According to r²SCAN+rVV10, KIr2Sb2 [I4/mmm] has an atomic volume of 25 Å3/atom. At the r2SCAN level, CuZn<sub>4</sub>S<sub>4</sub>Cl [P2<sub>1</sub>3] shows an atomic volume of 20 Å3/atom.